| Compound | Space group | Theory | ΔE_f [eV atom⁻¹] |
|---|---|---|---|
| LiPd2Be | Fm-3m | DFT-r2SCAN | -0.54 |